Simulation summary

| Crystal | Symmetry | Functional | Result | experiment |
|---|---|---|---|---|
| perovskite NbCaO₃ | - | r2SCAN | average linear CTE at 100 K 3.6 ppm/°C; average linear CTE at 200 K 6.8 ppm/°C; average linear CTE at 300 K 8.3 ppm/°C; average linear CTE at 400 K 9.0 ppm/°C; average linear CTE at 500 K 9.4 ppm/°C; average linear CTE at 700 K 9.8 ppm/°C | - |
| hexagonal Ga₂Mo₂C | P6₃/mmc | r2SCAN | average linear CTE at 100 K 4.6 ppm/°C; average linear CTE at 200 K 6.8 ppm/°C; average linear CTE at 300 K 7.7 ppm/°C; average linear CTE at 400 K 8.2 ppm/°C; average linear CTE at 500 K 8.4 ppm/°C; average linear CTE at 700 K 8.7 ppm/°C | - |
| C11b CuZr₂ | - | r2SCAN | average linear CTE at 1000 K 9.3 ppm/°C; average linear CTE at 1300 K 9.4 ppm/°C | - |
| hexagonal PdIrMg₄Si₂ | P-6m2 | r2SCAN | average linear CTE at 1000 K 12.7 ppm/°C | - |
| Ca5Ga2N4 | Cmce | r2SCAN | average linear CTE at 100 K 4.9 ppm/°C; average linear CTE at 200 K 9.1 ppm/°C; average linear CTE at 300 K 10.8 ppm/°C; average linear CTE at 400 K 11.5 ppm/°C; average linear CTE at 500 K 11.9 ppm/°C; average linear CTE at 700 K 12.3 ppm/°C | - |
| A15 Nb₃Te | - | r2SCAN | average linear CTE at 1000 K 9.0 ppm/°C; average linear CTE at 1300 K 9.1 ppm/°C | - |
| tetragonal ordered BeTe₀.₅Se₀.₅ | I-42d | r2SCAN | average linear CTE at 100 K 2.5 ppm/°C; average linear CTE at 200 K 6.0 ppm/°C; average linear CTE at 300 K 8.1 ppm/°C; average linear CTE at 400 K 9.1 ppm/°C; average linear CTE at 500 K 9.7 ppm/°C; average linear CTE at 700 K 10.2 ppm/°C | - |
| CuAu-ordered Ga2AsP | P-4m2 | r2SCAN | average linear CTE at 1000 K 6.8 ppm/°C; average linear CTE at 1300 K 6.8 ppm/°C | - |
| monoclinic Gd₂O₃ | C2/m | r2SCAN | average linear CTE at 1000 K 9.7 ppm/°C; average linear CTE at 1300 K 9.7 ppm/°C | - |
| tetragonal YB₄ | P4/mbm | r2SCAN | average linear CTE at 1000 K 8.5 ppm/°C; average linear CTE at 1300 K 8.7 ppm/°C | - |
| fluorite-type CoSi₂ | - | r2SCAN | average linear CTE at 100 K 2.8 ppm/°C; average linear CTE at 200 K 6.7 ppm/°C; average linear CTE at 300 K 8.2 ppm/°C; average linear CTE at 400 K 8.9 ppm/°C; average linear CTE at 500 K 9.2 ppm/°C; average linear CTE at 700 K 9.6 ppm/°C | linear thermal expansion coefficient = 10.14 10⁻⁶/K |
| monoclinic HfO₂ | - | r2SCAN | average linear CTE at 1000 K 7.3 ppm/°C; average linear CTE at 1300 K 7.4 ppm/°C | - |
| corundum-type Ta₂Mg₄O₉ | - | r2SCAN | average linear CTE at 1000 K 10.6 ppm/°C; average linear CTE at 1300 K 10.7 ppm/°C | - |
| Nb2C | P-3m1 | r2SCAN | average linear CTE at 1000 K 5.6 ppm/°C; average linear CTE at 1300 K 5.6 ppm/°C | - |
| Zr4N | Cmce | r2SCAN | average linear CTE at 100 K 2.9 ppm/°C; average linear CTE at 200 K 4.4 ppm/°C; average linear CTE at 300 K 5.0 ppm/°C; average linear CTE at 400 K 5.3 ppm/°C; average linear CTE at 500 K 5.4 ppm/°C; average linear CTE at 700 K 5.5 ppm/°C | - |
| cubic W | Pm-3n | r2SCAN | average linear CTE at 1000 K 4.5 ppm/°C; average linear CTE at 1300 K 4.5 ppm/°C | - |
| A15 AuTi₃ | - | r2SCAN | average linear CTE at 100 K 6.4 ppm/°C; average linear CTE at 200 K 9.4 ppm/°C; average linear CTE at 300 K 10.2 ppm/°C; average linear CTE at 400 K 10.5 ppm/°C; average linear CTE at 500 K 10.7 ppm/°C; average linear CTE at 700 K 10.9 ppm/°C | - |
| rhombohedral ordered Ga₀.₅Al₁.₅O₃ | R-3 | r2SCAN | average linear CTE at 1300 K 8.7 ppm/°C | - |
| orthorhombic Al₂Fe₃Si₄ | Cmcm | r2SCAN | average linear CTE at 100 K 3.1 ppm/°C; average linear CTE at 200 K 6.9 ppm/°C; average linear CTE at 300 K 8.4 ppm/°C; average linear CTE at 400 K 9.1 ppm/°C; average linear CTE at 500 K 9.5 ppm/°C; average linear CTE at 700 K 9.9 ppm/°C | - |
| luzonite-type In3GaAs4 | P-43m | r²SCAN+rVV10 | average linear CTE at 100 K 2.6 ppm/°C; average linear CTE at 200 K 5.0 ppm/°C; average linear CTE at 300 K 5.6 ppm/°C; average linear CTE at 400 K 5.9 ppm/°C; average linear CTE at 500 K 6.0 ppm/°C; average linear CTE at 700 K 6.1 ppm/°C | - |
| tetragonal Sn₂Ag₂Ba | I4/mmm | r2SCAN | average linear CTE at 100 K 14.6 ppm/°C; average linear CTE at 200 K 16.6 ppm/°C; average linear CTE at 300 K 17.1 ppm/°C; average linear CTE at 400 K 17.3 ppm/°C; average linear CTE at 500 K 17.4 ppm/°C; average linear CTE at 700 K 17.5 ppm/°C | - |
| hexagonal ZnTe | P6₃mc | r²SCAN+rVV10 | average linear CTE at 1000 K 8.7 ppm/°C; average linear CTE at 1300 K 8.7 ppm/°C | - |
| lonsdaleite Si | - | r2SCAN | average linear CTE at 100 K -0.3 ppm/°C; average linear CTE at 200 K 1.6 ppm/°C; average linear CTE at 300 K 2.8 ppm/°C; average linear CTE at 400 K 3.4 ppm/°C; average linear CTE at 500 K 3.7 ppm/°C; average linear CTE at 700 K 4.0 ppm/°C | Si (Fd-3m): linear thermal expansion coefficient = 2.6 10⁻⁶/K (substrate) |
| α-NbO₂ | I4₁/a | r2SCAN | average linear CTE at 1300 K 3.6 ppm/°C | - |
| W2Co21B6 | Fm-3m | r2SCAN | average linear CTE at 1000 K 9.1 ppm/°C; average linear CTE at 1300 K 9.1 ppm/°C | - |
| orthorhombic VCaO₃ | - | r²SCAN+U | average linear CTE at 1000 K 9.5 ppm/°C | - |
| rhombohedral Al₆Ge₅ | R-3c | r2SCAN | average linear CTE at 1000 K 9.6 ppm/°C; average linear CTE at 1300 K 9.7 ppm/°C | - |
| cubic Zn₂Mo₃N | P4₁32 | r2SCAN | average linear CTE at 1000 K 10.0 ppm/°C; average linear CTE at 1300 K 10.1 ppm/°C | - |
| cubic ZnNi₄Zr | F-43m | r2SCAN | average linear CTE at 1000 K 11.6 ppm/°C; average linear CTE at 1300 K 11.7 ppm/°C | - |
| Zn2SeS | P3m1 | r2SCAN | average linear CTE at 100 K 3.3 ppm/°C; average linear CTE at 200 K 6.7 ppm/°C; average linear CTE at 300 K 7.7 ppm/°C; average linear CTE at 400 K 8.1 ppm/°C; average linear CTE at 500 K 8.3 ppm/°C; average linear CTE at 700 K 8.5 ppm/°C | - |
| tetragonal Ca₅Si₃ | I4/mcm | r2SCAN | average linear CTE at 100 K 9.3 ppm/°C; average linear CTE at 200 K 13.1 ppm/°C; average linear CTE at 300 K 14.1 ppm/°C; average linear CTE at 400 K 14.4 ppm/°C; average linear CTE at 500 K 14.6 ppm/°C; average linear CTE at 700 K 14.6 ppm/°C | - |
| cubic Ga₈As₇N | F-43m | r2SCAN | average linear CTE at 100 K 3.3 ppm/°C; average linear CTE at 200 K 6.3 ppm/°C; average linear CTE at 300 K 7.2 ppm/°C; average linear CTE at 400 K 7.6 ppm/°C; average linear CTE at 500 K 7.8 ppm/°C; average linear CTE at 700 K 8.0 ppm/°C | - |